DFT results

CH2C(O)CCHCHC/Rh(211) by rev-vdW-DF2 -> net QTAIM charge on the adsorbate -0.88 e, work function shift on adsorption at 1 adsorbate per 1.07 nm² -0.43 eV, highest harmonic vibrational frequency of the adsorbate 3058 cm^-1
PF3⁻ + IrH(PF3) fragmentation channel in DEA to gaseous IrH(PF3)2 by PBE0-D3(BJ)//ωB97X-D3(BJ) (remark: not checked against measurements) -> 0 K thermochemical limit for the reaction 2.30 eV
dissociation of adsorbed H2 into 2 H adatoms on Mo(110) at a Cp coverage of 1.7 nm⁻², 1.75 nm² cell by RPBE//rev-vdW-DF2 -> energy barrier for the surface reaction from the adsorbed initial state 0.09 eV, activation barrier for the back reaction starting from separately adsorbed products 0.87 eV, saddle-point energy with respect to the gaseous reactant -0.08 eV
polar orthorhombic (Pca21) Hf0.5Zr0.5O2 with La on 12.5% of the cation sites, Si on 6.25% of the cation sites and compensating vacancies on 3.12% of the O sites, stress-free, one quasi-random Hf13Zr13La4Si2O62 cell by DFT-LDA (remark: not checked against measurements) -> isotropic aggregate bulk modulus, (KV + KR)/2 165 GPa, Hill shear modulus, GH 64 GPa
gas-phase dissociative ionization e⁻ + ZrCl3(Me-amd) → ZrCl3⁺ + Me-amd + 2 e⁻, Me-amd: N,N'-dimethylacetamidinato by B2GP-PLYP-D3(BJ)//ωB97X-D3(BJ) (remark: not checked against measurements) -> 0 K thermochemical limit for the reaction 12.84 eV
C54 TiSi2(001)/O/C54 TiSi2(001) stack with an interfacial O coverage of 28.8 atoms/nm², listed from the bottom up, close-packed rows parallel, with a the shortest axis and c the longest by RPBE (remark: the same calculation in r2SCAN missed its lab check; an idealized interface; a lower structure may exist) -> W_sep at the weakest cut 0.65 J/m^2
gas-phase dissociation AlCp → Al + Cp by B2GP-PLYP-D3(BJ)//ωB97X-D3(BJ) (remark: not checked against measurements) -> BDE at 0 K 4.01 eV
B2 LaMg (Pm-3m), r2SCAN structure by HSE -> resistivity–mean free path product, constant-λ approximation 16.4 ×10⁻¹⁶ Ω m²
rhombohedral Ni3C, r2SCAN structure by HSE06 + Boltzmann transport with a constant mean free path (remark: the same calculation in r2SCAN missed its lab check) -> ordinary RH at 295 K (H ∥ a, low-field limit, negative if electron-like) -0.546 ×10⁻¹⁰ m³/C, low-field ordinary RH (295 K, H ∥ c) -0.623 ×10⁻¹⁰ m³/C, 295 K ordinary Hall coeff. (low field, avg. over directions, − for electrons, + for holes) -0.572 ×10⁻¹⁰ m³/C
loss of one H atom from adsorbed CCHO to the Ru(10-11) surface, leaving CCO* and H* by optB88-vdW//rev-vdW-DF2 (remark: not checked against measurements) -> energy of reaction with all species adsorbed separately -0.33 eV
Cl-covered Si(001)-2×1, strained by −3.0% in its plane, reaction H(g) + Cl* → HCl(g) (abstraction by a radical) at a surface Si atom, 2.22 nm² cell by r2SCAN+rVV10 (remark: this method missed its lab check on barriers) -> Ea from the adsorbed state 0.23 eV, apparent barrier referenced to separated reactants 0.18 eV, reverse activation barrier measured from the adsorbed final state 0.77 eV, overall activation energy, largest rise from any state to a later one, with desorption included 0.23 eV
a-InGaZnO (In:Ga:Zn = 1:3:6), Ga atom (bonded to 4 O; 3.33 Å from the defect) at interstitial H (charge -1; as H on metal; nearest metals Zn at 1.6 Å, Zn at 1.6 Å, In at 2.7 Å, Zn at 3.1 Å and Zn at 3.2 Å) by r²SCAN (remark: such values missed their lab check; a learned potential made the glass; usually not the lowest form at this charge; includes a lasting rearrangement of the glass) -> ⁷¹Ga C_Q -22.1 MHz, η (EFG) 0.88